Computed values

HSE06-D3(BJ)//r2SCAN+rVV10 run on rebonded SB-stepped Si(001)-2×1 surface (otherwise bare), reaction CH3* + H* → CH4(g) (recombinative desorption) at the two atoms of the upper terrace's last dimer (Ge-CH3 and Ge-H), 4.73 nm² cell (remark: r2SCAN+rVV10 missed its lab check on barriers; a higher saddle may lie on the way; a structure isn't fully relaxed; other bonds change too; the steps were kept buckled, though a level form with spins is lower in some methods; the surface rearranged as it relaxed) finished: activation energy of the reverse reaction starting from the adsorbed products = 1.54 eV
HSE run on undercoordinated Si atom (two bonds to O, one to Si, one dangling) near the boundary between SiO2 and the (110) surface of Si0.75Ge0.25 strained to a Si substrate, 1.4 Å into the amorphous SiO2 from interface 1, total charge +1, reaction: Si-H → bare Si + H in a nearby bond (remark: one path at one site in one model; this method missed its lab check) finished: activation energy for the reverse reaction, Ea,r = 0.49 eV